[r2SCAN] scheelite ZrGeO₄, (100) biaxial strain, ε = +1.6%: computed minimum direct band gap = 4.671 eV
[WC] NaRhSe₂ (R3m, #160): electron band mass = 0.25 m_e
[LAK] ordered W₀.₂₅Mo₀.₇₅ (Immm, #71), lattice parameters set to TiMo₃ values: computed VBM–CBM gap = 0.00 eV
[HISS] Cs₄Cu₃Ag (Pmm2, #25), (001) biaxial strain, ε = +2%: computed VBM–CBM gap = 0.00 eV
[mBEEF] TaW₂B₆ (R3̄m, #166): electronic DOS in a window of about ±0.2 eV centered on the Fermi energy = 0.297 states/eV per atom
[r2SCAN] Ba₂PbF₆ (Immm, #71): hole eff. mass (directional harmonic avg.) = 3.058 m_e
[LDA] TiCu₂ (Cmcm, #63) (remark: doubtful: it includes the strain energy of another functional's geometry): ΔH_f = -0.12 eV atom⁻¹
[SCAN] Hf₃ZrC₂N₂ (P4mm, #99): electronic DOS in a window of about ±0.2 eV centered on the Fermi energy = 0.183 states/eV per atom
[PET-OMat-S (machine-learned potential)] GeSi10C (P3m1): ΔH_f = 0.17 eV atom⁻¹
[PET-MAD-S 1.6 (machine-learned potential)] HfNbP (P6̄2m, #189): mean atomic volume = 16.7 Å3/atom
[PET-OMAD-S (machine-learned potential)] HfV₃P₂ (I4mm, #107), (110) biaxial strain, ε = +0.75%: mean atomic volume = 13.8 Å3/atom
[r2SCAN] V₂CGe MAX phase: unit-cell edge length a = 3.001 Å, lattice constant c = 12.04 Å, density ρ = 6.599 g cm⁻³, mean NN distance = 2.177 Å, minimum first-shell distance around V = 2.035 Å, distance from V to its farthest first-shell neighbor = 2.035 Å; vs lab value: a = 3, c = 12.25 Å (MAX phase), density = 6.5 g/cm³
[HSE06] Ga₅AlN₄As₂ (P3m1, #156): ΔH_f = -0.03 eV atom⁻¹
[rVV10] Sc₂PN (P4/mmm, #123), at a pressure of 1.5 GPa: wavenumber of the lowest-lying optical phonon at the Brillouin zone centre (negative if imaginary) = -175.1 cm^-1
[PBEsol] CaIn2PbBr6 (R3), +3% uniaxial strain along [0001]: mean atomic volume = 35.9 Å3/atom
[MS0] Rb₂LiMoF₆ (Fm3̄m, #225), lattice parameters set to K₂LiMoF₆ values: largest atomic spin magnetic moment = 2.556 μB
[r2SCAN] SrYAgSe₃ (Cmcm, #63) (remark: without LO-TO splitting): top zone-centre optical mode = 191 cm^-1
[r2SCAN] YHfB4 (Immm): electronic DOS in a window of about ±0.2 eV centered on the Fermi energy = 0.187 states/eV per atom, orientationally averaged unscreened plasma frequency = 5.257 eV, bulk resistivity × MFP, directional mean = 14.01 10⁻¹⁶ Ω m²
[PBEsol] HfTiRuN₃ (I4mm, #107) (remark: without LO-TO splitting): top zone-centre optical mode = 685 cm^-1
[WC] C15 ZrCo2 (Fd-3m): electronic DOS in a window of about ±0.2 eV centered on the Fermi energy = 1.264 states/eV per atom
[r2SCAN] IrPt₄ (I4/m, #87): unit-cell edge length a = 6.203 Å, lattice constant c = 3.913 Å, density ρ = 21.45 g cm⁻³, mean NN distance = 2.756 Å, average bond length from Ir to its 12 closest atoms = 2.766 Å
[r2SCAN+D3(BJ)-ATM] Li₃Au (Fm3̄m, #225): electronic DOS in a window of about ±0.2 eV centered on the Fermi energy = 0.301 states/eV per atom, mean magnitude of the group velocity on the Fermi surface = 7.830 10⁵ m/s, orientationally averaged unscreened plasma frequency = 6.149 eV, bulk resistivity × MFP, directional mean = 12.34 10⁻¹⁶ Ω m²
[PET-OMAD-S (machine-learned potential)] MgBeSbH (P3m1): ΔH_f = -0.10 eV atom⁻¹
[r2SCAN] FeAsS (P2₁/c, #14), at a pressure of 1.5 GPa: Debye temperature from elastic constants = 618.8 K
[vdW-DF2] Sr₂LaFeO₆ (Fm3̄m, #225) (remark: not the ground state): ΔH_f = -2.72 eV atom⁻¹
[evGW0@PBEsol] In2AlGaS4 (C2): computed VBM–CBM gap = 1.04 eV
[GFN1-xTB (tight binding)] In₄P₂AsSb (P3m1, #156): mean atomic volume = 28.6 Å3/atom
[r2SCAN+rVV10] Ru₂Pt (C2/c, #15): electronic DOS in a window of about ±0.2 eV centered on the Fermi energy = 0.995 states/eV per atom
[PBEsol] YInN₂ (I4₁/amd, #141): hole eff. mass (directional harmonic avg.) = 0.625 m_e, modulus of rigidity (Hill average) = 97.72 GPa, polycrystalline Young's modulus (Hill) = 245.7 GPa, elastic modulus C11 = 272.2 GPa, elastic modulus C12 = 87.29 GPa
[PBEsol] Sc₂SnTe₄ (Cmmm, #65): mean atomic volume = 28.4 Å3/atom
[MACE-MPA-0 (machine-learned potential)] ZrNi₆Al (P4/mmm, #123), (110) biaxial strain, ε = +3%: strain energy E_s = 21.14 meV atom⁻¹, half-trace of the in-plane stress tensor (compression negative) = 8.934 GPa
[r2SCAN] CuAg₃Si₂Se₆ (P1, #1): ΔH_f = -0.32 eV atom⁻¹